Al1 Ga2 In1 P1 Sb3 (space group Pm, no. 6) was studied in r2SCAN, where its highest zone-centre vibration of the computed cell equals 369.2 cm⁻¹ and its energy of mixing from In2Ga2PSb3 and Al2Ga2PSb3 in the Amm2 structure equals 6.906 meV/atom.
Within PBEsol, Al3 Zr5(101) (space group I4/mcm, no. 140) (9.6 Å film) is found to have a density of states within about 0.2 eV of the Fermi level of 1.197 states/eV per atom.
Within HSE06, Mg1 Pb4 S4 Se1 (space group C2/m, no. 12) is found to have a volume of 25.6 Å³ per atom.
Se_{O} (site 3 of 3) in La3 O3 Sn1 (space group P-1, no. 2) (1 in 12) was studied in r²SCAN+rVV10 (remark: doubtful), where its density of states within about 0.4 eV of the Fermi level equals 0.213 states/eV per atom.
Within r²SCAN+SOC, Mg1 Pd4 Sn2(0001) (space group R-3m, no. 166) (7.2 Å film) is found to have a density of states within about 0.2 eV of the Fermi level of 0.430 states/eV per atom.
Cd1 Hg1 Mg2 Se4(010) (space group Cm, no. 8) (10.7 Å film) was studied in PBEsol, where its surface energy equals 0.38 J/m².
Within PBEsol, Co3 Fe1 Ni3(11-20) (space group R3m, no. 160) (3.7 Å film) is found to have a mean distance to the nearest neighbour of 2.316 Å, a distance between the film's outermost nuclei of 2.365 Å and a shortest distance between two atoms of 2.218 Å.
Within revTPSS, La4SnPbGe4 (space group P4/m) is found to have a density of states within about 0.4 eV of the Fermi level of 0.456 states/eV per atom.
Zn_{Ga} (site 3 of 5) in Al2 Ga5 P3 Sb4 (space group Cm, no. 8) (1 in 15) was studied in HSE06, where its computed gap between filled and empty levels equals 0.000 eV.
Al3 Co3 Ni1(11-20) (space group R3m, no. 160) (4.0 Å film) was studied in PBEsol, where its density of states within about 0.2 eV of the Fermi level equals 1.275 states/eV per atom, its spin polarisation near the Fermi level equals -60.34 % and its largest spin moment on one atom equals 1.631 μB.
Within HSE12s, the (101) surface of LaAuO (space group P4/nmm) (14.1 Å film) is found to have a computed smallest direct gap of 0.858 eV.
Within LDA, Bi2 Sn1 Zn1 (space group I-42d, no. 122) is found to have a density of states within about 0.4 eV of the Fermi level of 0.146 states/eV per atom.